DFT results

TiPtGe(110) [F-43m] covered by Pb2ZrTiO6(100) [I4mm] [perovskite (110)], fit 2 by r²SCAN+rVV10 => interfacial work of separation 2.49 J/m^2, shortest interatomic distance across the interface 1.84 Å, interface dipole barrier -0.402 eV